Within MACE-MPA-0 (machine-learned potential), a neutral vacancy on the Mg sublattice (V(Mg)) (site 1 of 2) in Mg2Ag3In3 (space group P-6m2) (24-site supercell, all Δμ = 0 relative to the elemental phases) is found to have a defect formation energy of 0.3 eV.
Within AM05, a neutral S vacancy (site 3 of 6) in a sheet of Bi3SbS6 (30-atom cell, from the pure elements) is found to have a defect formation energy of 1.3 eV.
Within PET-MAD-S 1.6 (machine-learned potential), a neutral H interstitial (H(i)) in InAlGa2O6 (space group P1) (30-site supercell, all Δμ = 0 relative to the elemental phases) is found to have a defect formation energy of 0.3 eV.
A neutral vacancy on the Cd sublattice (V(Cd)) in CaCdSn (space group P31m) (27-site supercell, all Δμ = 0 relative to the elemental phases) was studied in PBE (remark: doubtful: it includes the strain energy of another functional's geometry), where its defect formation energy equals 0.4 eV.
Neutral antisite Ge on the S sublattice (Ge(S)) in GeS2 (space group P42/nmc) (24-atom cell, S-rich growth conditions) was studied in MACE-MPA-0+D3(BJ) (machine-learned potential), where its defect formation energy equals 2.2 eV.
A neutral In-on-Ga antisite in In3GaTeSe3 (space group P3m1) (32-atom cell, from the pure elements) was studied in PBEsol+D3(BJ) (remark: doubtful: it includes the strain energy of another functional's geometry), where its defect formation energy equals 0.1 eV.
Within MACE-MPA-0 (machine-learned potential), neutral antisite Ge on the Si sublattice (Ge(Si)) in IrCoGeSi (space group P21) (32-site supercell, all Δμ = 0 relative to the elemental phases) is found to have a defect formation energy of 0.8 eV.
A neutral Tl vacancy (site 2 of 2) in Cs2Tl2Cl3F3 (space group R3m) (30-atom cell, from the pure elements) was studied in SevenNet-l3i5 (machine-learned potential), where its defect formation energy equals 2.7 eV.
A neutral vacancy on the Pt sublattice (V(Pt)) in RhPt (space group P4/mmm) (32-atom cell, Rh-rich growth conditions) was studied in PBE, where its defect formation energy equals 1.4 eV.
Within PBEsol, the neutral Ge self-interstitial (Ge(i)) in Ti5Ge3 (space group P63/mcm) (32-atom cell, Ti-rich growth conditions) is found to have a defect formation energy of 1.5 eV.
Within PET-OMat-S (machine-learned potential), a neutral vacancy on the Ge sublattice (V(Ge)) (next to 1 Ge and 2 P) in NaGe3P3 (space group Pmc21) (28-site supercell, all Δμ = 0 relative to the elemental phases) (remark: doubtful: the cell, or its vacuum, may be too small for this result) is found to have a defect formation energy of 0.9 eV.
Neutral antisite Ga on the P sublattice (Ga(P)) in zinc-blende GaP (space group F-43m) (32-atom cell, Ga-rich growth conditions) was studied in PET-OMat-S+D3(BJ) (machine-learned potential), where its defect formation energy equals 1.8 eV.
A neutral vacancy on the N sublattice (V(N)) (site 2 of 4) in YInSc4N6 (space group Cmmm) (24-site supercell, all Δμ = 0 relative to the elemental phases) was studied in PBE, where its defect formation energy equals 1.8 eV.
Within PBE, neutral antisite Cl on the Br sublattice (Cl(Br)) in a sheet of Ti2N2ClBr (24-site supercell, all Δμ = 0 relative to the elemental phases) is found to have a defect formation energy of -0.4 eV.
Within MACE-MPA-0 (machine-learned potential), a neutral vacancy on the Zr sublattice (V(Zr)) in ordered Hf0.6Zr0.4N (space group C2/m) (30-site supercell, all Δμ = 0 relative to the elemental phases) is found to have a defect formation energy of 2.2 eV.
Within LDA, the neutral Pb self-interstitial (Pb(i)) in ordered PbS0.5Se0.5 (space group R-3m) (28-site supercell, all Δμ = 0 relative to the elemental phases) is found to have a defect formation energy of 2.9 eV.